DFT results

bixbyite yttrium(III) oxide, yttrium vacancy complexed with nitrogen substituting for oxygen, charge 0, spin 1, on the Y site with 6 O at a mean 2.28 Å, about C1 symmetry, nucleus: O with 4 Y at 2.29 to 2.31 Å, 3.71 Å from the atom with the most spin by DD-PBE0 on HSE06 geometries → a_iso(¹⁷O) -0.65 MHz, ¹⁷O anisotropic hfi parameter (A∥ − a)/2 -0.53 MHz, spin density integrated over the atom's Voronoi cell 0.004 electrons
single Bi adatom at a close-packed step of Rh(100) by transition-state theory on PBEsol (remark: the same calculation in r2SCAN+rVV10 missed its lab check on barriers) → per-path rate constant for hopping along the foot of the step at 25 °C 6600 s⁻¹, per-path rate constant for hopping along the foot of the step at 100 °C 340000 s⁻¹, per-path rate constant for hopping along the foot of the step at 250 °C 3e+07 s⁻¹, per-path rate constant for hopping along the foot of the step at 400 °C 3.7e+08 s⁻¹
HN(CH3)2(ads) → N(CH3)2(ads) + H(ads) on the Pt(111) surface by harmonic transition-state theory on rev-vdW-DF2 (remark: this method missed its lab check on barriers) → log10 of the forward rate coefficient in s⁻¹ at 200 °C 2.6, log10 of the forward rate coefficient in s⁻¹ at 300 °C 4.5, log10 of the forward rate coefficient in s⁻¹ at 400 °C 5.9, log10 k_b (s⁻¹ per site, unit coverages) at 300 °C 8.8, log10 of the probability of reaction per surface impingement from the gas at 300 °C -0.4
HfZrO4 in Pc, Sr on Hf's site next to W on Hf's site, polar orthorhombic phase, Hf and Zr in alternate (001) planes, charge 0, atom: Sr with 8 O at 2.26 to 3.07 Å, part of the defect by PBEsol ΔSCF on r2SCAN geometries (remark: such values missed their lab check, which had only other elements) → Sr 3d BE shift referenced to the strontium-on-hafnium defect with charge -2 0.40 eV
glassy GeSe, one Ar atom, most stable location in one simulation box, center-to-nearest-atom distance in undisturbed glass: 3.36 Å, shortest contact: Ar···Se 3.46 Å by PBE0-D3(BJ) on r2SCAN+rVV10 geometries (remark: not checked against measurements; a learned potential made the glass) → solution energy (relative to the free gas, negative if bound) -0.19 eV
a-In-Zn-O (cation ratio In:Zn = 1:2), O atom (bonded to 2 In and 2 Zn; 3.26 Å from the defect) at an O vacancy (charge 0; the missing O was bonded to 2 In and 2 Zn; nearest metals Zn at 2.1 Å, Zn at 2.2 Å, In at 2.3 Å, In at 2.6 Å and Zn at 3.3 Å) by HSE06 on r2SCAN geometries (remark: such values missed their lab check; a learned potential made the glass) → nuclear quadrupole coupling constant C_Q of ¹⁷O 1.05 MHz
β-trisilicon tetranitride, nitrogen vacancy complexed with hafnium substituting for silicon, N site surrounded by 3 Si atoms averaging 1.73 Å away, m_tot(q = +3) = 0 μB, m_tot(q = +2) = 1 μB, q = +2 not in its ground-state configuration by r²SCAN (remark: one charge is never the lowest (negative U); one vibration describes it poorly; one charge would lose its carrier to a band; from an extrapolated curve; such values missed their lab check) → Huang–Rhys factor for lattice relaxation after the charge-state change +2 → +3, evaluated in charge state +3 44
4-atom magnesium cluster supported on monolayer HfS2 in the 1T phase, most stable configuration found, no reaction with the surface by HSE06+D3(BJ)//r2SCAN+rVV10 (remark: the same calculation in r2SCAN+rVV10 missed its lab check) → binding energy per atom relative to free atoms (positive = bound) 1.33 eV, energy to split into supported clusters of 2 and 2 atoms 0.40 eV
hydroxylated (001) surface of anatase TiO2 with 4.7 terminal OH groups per nm², N atom (bonded to 2 N, and to Ti of the surface) of intact adsorbed benzotriazole, at a coverage of 0.78/nm² by r2SCAN ΔSCF on r2SCAN+rVV10 geometries (remark: not checked against measurements; the real surface's full reconstruction is left out) → core-level N 1s binding-energy shift (relative to N bonded to 2 N in gaseous benzotriazole) 0.26 eV, initial-state part of the N 1s shift (relative to N bonded to 2 N in gaseous benzotriazole) 1.66 eV, final-state (screening) part of the N 1s shift (relative to N bonded to 2 N in gaseous benzotriazole) -1.40 eV
substitutional In on an Si site near the amorphous SiO2/amorphous InGaZnO4 interface, interface 2, depth 2.1 Å into a-SiO2, 4 oxygen neighbors by HISS (remark: one site in one model; includes a wider rearrangement of the stack; involves a charge at which the stack's own anions bond to each other; not converged with the cell's size; the same calculation in HSE06 missed its lab check) → effective U for charge state 0 -0.75 eV
rock-salt magnesia, interstitial sulfur, ground-state configuration along the migration path by r²SCAN (remark: a rival form or path lies close; not checked against measurements) → Ω_rel at q = 0 30.4 Å3
bare Co(0001), C atom (in C2H6Al; bonded to 3 H and Al; one of 2 alike) of the adsorbed product of the step AlMe3 → AlMe2* + Me*, coverage 1.19 per nm² by r2SCAN ΔSCF on r2SCAN+rVV10 geometries (remark: not checked against measurements; the product may have lower forms) → ΔBE(C 1s) vs. C bonded to 3 H and Al in AlMe3(g) (adsorbate-free surface work function added) -1.42 eV, initial-state part of the C 1s shift (relative to C bonded to 3 H and Al in gaseous AlMe3, after adding the adsorbate-free surface's work function) 0.77 eV, final-state (screening) part of the C 1s shift (relative to C bonded to 3 H and Al in gaseous AlMe3, after adding the adsorbate-free surface's work function) -2.19 eV
a single Nb adatom on W(100) by transition-state theory on r2SCAN+rVV10 (remark: this method missed its lab check on barriers; the slab's magnetism may be an artefact; the prefactor is assumed, and may be tenfold off) → single-path rate of place exchange between adatom and surface atom at 25 °C 8.8e-26 s⁻¹, single-path rate of place exchange between adatom and surface atom at 100 °C 3.2e-18 s⁻¹, single-path rate of place exchange between adatom and surface atom at 250 °C 1.4e-09 s⁻¹, single-path rate of place exchange between adatom and surface atom at 400 °C 8.2e-05 s⁻¹
glassy InGaZnO4, reaction In-O + NH3 → In-NH2 + H-O of one molecule with one In-O bond, one representative bond (d = 2.13 Å), attacked In with 5 O neighbours, leaving O with 1 Ga, 2 Zn and 1 In neighbours at 110°, 114°, 116° to the bond by rev-vdW-DF2 on r2SCAN+rVV10 geometries (remark: the same calculation in r2SCAN+rVV10 missed its lab check on reaction energies; a learned potential made the glass; other bonds change too; the search is unsure in glasses with a metal) → net reaction energy E_rxn (reference: molecule in vacuum and empty glass matrix, negative values favorable) 1.64 eV
rhombohedral Bi2Te3 in R-3m, Sn on Bi's site by HSE06 (remark: spin-orbit coupling matters here, and is left out; may be too deep; this method missed its lab check) → (0/-) thermodynamic transition level above the valence band edge 0.21 eV, (0/-) thermodynamic transition level below the conduction band edge 0.65 eV
glassy CaMgSi2O6, reaction Mg-O + HF → Mg-F + H-O of one molecule with one Mg-O bond, at one 1.91 Å bond picked for a low product, with the attacked Mg bonded to 5 O, and the leaving O to 1 Si, 1 Mg and 1 Ca at angles of 98° and 123° to the bond by r2SCAN on r2SCAN+rVV10 geometries (remark: the same calculation in r2SCAN+rVV10 missed its lab check on reaction energies; a learned potential made the glass; other bonds change too; the search is unsure in glasses with a metal; the molecule falls apart with no barrier; the attacked bond doesn't fully break) → net reaction energy E_rxn (reference: molecule in vacuum and empty glass matrix, negative values favorable) -1.71 eV
hydroxylated monoclinic ZrO2(-111), with 4.5 bridging OH per nm², C atom (bonded to 2 H and 2 C; one of 2 alike) of intact adsorbed Ru(EtCp)2, coverage 0.75 per nm² by r2SCAN+rVV10 → internuclear distance of the carbon-hydrogen bond 1.10 Å, C-C bond length (min) 1.50 Å, maximum C–C bond length 1.52 Å, height above the topmost non-hydrogen atom of the adsorbate-free surface 2.8 Å
wurtzite aluminium nitride, aluminum vacancy complexed with scandium substituting for aluminum, overall spin moment 1 μB when the defect charge is -2, 0 μB when it is -3, metastable arrangement when it is -2 by r²SCAN → mass-weighted displacement ΔQ between charge states -2 and -3 1.48 amu^½ Å, largest single-atom relaxation between charge states -2 and -3 0.19 Å
reaction MoHCp(CO)3* → MoHCp(CO)2* + CO* on Mo(110) precovered with 1.7 (Cp) per nm², cell cross-section 1.75 nm^2 by harmonic transition-state theory on rev-vdW-DF2 (remark: this method missed its lab check on clean surfaces' barriers; an earlier saddle may be higher; may be too fast, as any rise to the separated fragments isn't counted) → log10 γ (reaction probability per gas-phase collision with the surface, no blocking by the layer, 300 °C) 0.0
a-In-Zn-O (cation ratio In:Zn = 1:1), O atom (bonded to 3 In and 1 Zn; 3.23 Å from the defect) at an O vacancy (charge 0; the missing O was bonded to 1 In and 3 Zn; nearest metals In at 1.9 Å, Zn at 2.0 Å, Zn at 2.3 Å, Zn at 2.4 Å and In at 2.9 Å) by LAK on r2SCAN geometries (remark: such values missed their lab check; a learned potential made the glass; it may ionize in a larger cell) → nuclear quadrupole coupling constant C_Q of ¹⁷O 3.74 MHz
surface reaction SiH2I2* → SiH2I* + I* over CoSi(100) (Co/Si termination) at a Me-amd coverage of 3.2 per nm², 1.56 nm² cell, Me-amd: N,N'-dimethylacetamidinate by rev-vdW-DF2 (remark: this method missed its lab check on clean surfaces' barriers; it may split as it lands; the layer has a lower arrangement that the search missed; the saddle has no imaginary mode on a rigid slab; the saddle is mainly another motion than the bond's breaking) → activation barrier relative to the adsorbed reactant 0.40 eV
amorphous oxide with a metal composition of In:Ga:Zn = 2:3:1, Ga atom (bonded to 4 O; 3.99 Å from the defect) at an O vacancy holding one H (charge +1; as H on metal; the missing O was bonded to 1 In, 2 Ga and 1 Zn; nearest metals Ga at 2.0 Å, Zn at 2.1 Å, In at 2.3 Å, Ga at 2.4 Å and Ga at 3.4 Å) by LAK on r2SCAN geometries (remark: such values missed their lab check; a learned potential made the glass; includes a lasting rearrangement of the glass) → C_Q(⁷¹Ga) 13.8 MHz
a-In-Ga-O (cation ratio In:Ga = 1:1), Ga atom (bonded to 5 O; 3.54 Å from the defect) at an O vacancy (charge 0; the missing O was bonded to 3 Ga; nearest metals Ga at 1.5 Å, Ga at 1.6 Å, Ga at 2.4 Å, In at 3.4 Å and Ga at 3.4 Å) by r²SCAN (remark: not checked against measurements; a learned potential made the glass; with the core hole its sign may differ) → initial-state Ga 1s core-level shift (CLS) from the mean Ga binding energy in the defect-free film -0.10 eV, initial-state contribution to the Ga 1s binding energy shift, referenced to the same atom with no defect present 0.14 eV
zircon (ZrSiO4), lead substituting for silicon, under the most favourable growth conditions for the dopant, Δμ_Pb = -1.45 eV and Δμ_Si = -7.11 eV relative to the elemental phases by r2SCAN with HSE06 band edges (remark: not converged with the cell's size; an unsure finite-size correction; not checked against measurements) → E_f(q = +3, E_F = E_VBM) 1.30 eV